Simulation summary

With one-shot HSE06 on r2SCAN+rVV10 orbitals and geometries, we obtain for an m-HfO₂ (011) slab in vacuum (P21/c, 8 cation layers) (at +1.5% biaxial strain, bare) (remark: not checked against measurements) a specific surface energy (mean of both faces, relative to the equally strained crystal) of 1.5 J/m^2, a formation energy from unstrained monoclinic (P21/c) bulk of 472.4 meV per cation and a bulk energy change from the unstrained monoclinic (P21/c) phase to the parent crystal at the slab's strain of 9.6 meV per cation.